wurtzite-stannite Cu2CdSiSe4 was studied in r²SCAN+rVV10, where its density ρ equals 5.48 g/cm^3, its decomposition energy (negative if stable) equals -1 meV/atom and its cohesive energy equals 3.60 eV/atom.

Within r2SCAN meta-GGA, Ti3SiN2 in P6_3/mmc, No. 194 is found to have a modulus of elasticity in shear of 138 GPa and a Young's modulus of 342 GPa.